We ran mBEEF on trigonal GePb8C3 in P3m1 and found that its ΔE_f is 0.79 eV atom⁻¹. When trigonal ZrCo2Sb2 in P-3m1 is calculated with r2SCAN, the ΔE_f is -0.20 eV atom⁻¹. When rhombohedral Pb3ZnSe2Te2 in R-3m is calculated with r2SCAN, the ΔE_f is -0.48 eV atom⁻¹. We ran HSE06 on tetragonal Ti8Cr in I4/mmm and found that its ΔE_f is 0.26 eV atom⁻¹. We ran PBEsol on tetragonal Na2TlScCl6 in P4/mmm and found that its ΔE_f is -1.50 eV atom⁻¹. When orthorhombic Ir2Ta in Pnma is calculated with PBEsol, the ΔE_f is -0.61 eV atom⁻¹. When Cs3PSeS2 in Cm (Cm order with 33% unlike pairs) is calculated with SCAN (remark: doubtful: it includes the strain energy of another functional's geometry), the ΔE_f is -1.11 eV atom⁻¹. When trigonal Ga6Al2Se5S3 in P3m1 is calculated with SOGGA (remark: doubtful: it includes the strain energy of another functional's geometry), the ΔE_f is -0.59 eV atom⁻¹. Measurements on SrB6 (Pm-3m) find a formation enthalpy of -50.4 kcal/mol, or -0.312 eV/atom (298 K). When cubic SrB6 in Pm-3m is calculated with r2SCAN, the ΔE_f is -0.53 eV atom⁻¹. We ran HSE06 on rhombohedral ordered Hg0.6Cd0.4Te in R-3m (remark: doubtful: it includes the strain energy of another functional's geometry) and found that its ΔE_f is -0.17 eV atom⁻¹. When rhombohedral Co4Ga3Ge in R-3m is calculated with HSE06 (remark: doubtful), the ΔE_f is -0.12 eV atom⁻¹. When monoclinic HfRh2Al5 in Cm is calculated with PET-OMAD-S (machine-learned potential), the ΔE_f is -0.50 eV atom⁻¹.